Calculated properties

According to r²SCAN+rVV10, a freestanding Hf₀.₅Zr₀.₅O₂ membrane with (011) faces and 8 cation layers, derived from the antipolar orthorhombic Pbca polymorph (indices in the a, b, c = 10.0, 5.2, 5.1 Å setting, Hf/Zr alternating plane by plane, after adsorption of 3 H₂O per side per 73 Å² cell) (remark: not checked against measurements; sensitive to the arrangement of H) has a cation layer 7 effective coordination number (layers numbered from the higher-vacuum-level side) of 6.9 and a cation layer 8 effective coordination number (layers numbered from the higher-vacuum-level side) of 5.8.